Calculated properties

r2SCAN predicts that the (110) face of FeSi-type osmium monosilicide (Si termination above OsSi) has an azimuthally averaged tensile surface stress of 4.9 N/m.

r2SCAN+rVV10 gives the (103) face of Ba₇Bi₃O₂ (I4/mmm, tetragonal) (half a layer of Bi termination above Ba) an azimuthally averaged tensile surface stress of 0.4 N/m.

r2SCAN+rVV10 predicts that the (100) face of TiS₃ (titanium trisulfide) (P2₁/m, monoclinic) (S termination above S and Ti) has an azimuthally averaged tensile surface stress of 0.1 N/m.

r2SCAN gives the (101̄0) face of UPdSb (P6₃/mmc, hexagonal) (half a layer of U termination above PdSb) an azimuthally averaged tensile surface stress of -1.3 N/m.

r2SCAN predicts that the (112) face of Mn₃B₄ (Immm, orthorhombic) (B termination above MnB) has an azimuthally averaged tensile surface stress of 4.4 N/m.

r2SCAN gives the (001) face of Zn₂Te₃O₈ (C2/c, monoclinic) (O termination above Te) an azimuthally averaged tensile surface stress of -0.1 N/m.

r2SCAN gives the (1-12) surface of La4Co3MnO12 (P-1) (ending in 4 O over O) an azimuthally averaged tensile surface stress of 0.4 N/m.

r2SCAN+rVV10 predicts that the (111) surface of BaCuTaS4 (P21/m) (ending in CuS over S and S) has an azimuthally averaged tensile surface stress of 0.3 N/m.

r2SCAN predicts that the (010) surface of Hf3C2N (Immm) (ending in Hf3C2N over Hf3C2N) has an azimuthally averaged tensile surface stress of 3.1 N/m.

r2SCAN+rVV10 gives the (001) face of KNH₂ (potassium amide) (P2₁/m, monoclinic) (2 H termination above N) an azimuthally averaged tensile surface stress of 0.1 N/m.

r2SCAN gives the (100) face of YbB₆ (ytterbium hexaboride) (Pm3̄m, cubic) (half a layer of Yb termination above B) an azimuthally averaged tensile surface stress of -0.3 N/m.

r2SCAN gives the (132) face of Cu₂IrO₅ (C2/c, monoclinic) (Cu₀.₅O (out of Cu₂IrO₅) termination above Cu₁.₅IrO₄ (out of Cu₂IrO₅) and Cu₂IrO₅) an azimuthally averaged tensile surface stress of 0.1 N/m.